Computed values

crystal, space group, functional, result
Y2MgCu2, Cmmm, DFT (r2SCAN), nearest neighbours (Cu–Cu) 2.53 Å; nearest neighbours (Mg–Cu) 2.87 Å; nearest neighbours (Y–Cu) 2.93 Å
orthorhombic AlFe, Imma, DFT (r2SCAN), nearest neighbours (Fe–Fe) 2.39 Å; nearest neighbours (Fe–Al) 2.54 Å
monoclinic ZnNaK2B5O10, C2/c, DFT (r2SCAN), nearest neighbours (B–O) 1.33 Å; nearest neighbours (Zn–O) 1.95 Å; nearest neighbours (Na–O) 2.42 Å; nearest neighbours (K–O) 2.61 Å
ScGa, I41/amd, DFT (r2SCAN), nearest neighbours (Ga–Ga) 2.56 Å; nearest neighbours (Sc–Ga) 2.86 Å
Ba2MgPd4As3, P-4m2, DFT (r2SCAN), nearest neighbours (Pd–As) 2.59 Å; nearest neighbours (Mg–Pd) 2.63 Å; nearest neighbours (Ba–As) 3.40 Å
orthorhombic BiSbO4, Cmcm, DFT (r2SCAN), nearest neighbours (Sb–O) 1.91 Å; nearest neighbours (Bi–O) 2.27 Å
triclinic C6H15ClN4O2, P1, r2SCAN+rVV10, nearest neighbours (H–N) 1.01 Å; nearest neighbours (C–H) 1.09 Å; nearest neighbours (C–O) 1.25 Å; nearest neighbours (C–N) 1.32 Å; nearest neighbours (H–Cl) 2.09 Å
monoclinic Ti2LaCaO6, P2, r2SCAN+U, nearest neighbours (Ti–O) 1.95 Å; nearest neighbours (Ca–O) 2.37 Å; nearest neighbours (La–O) 2.38 Å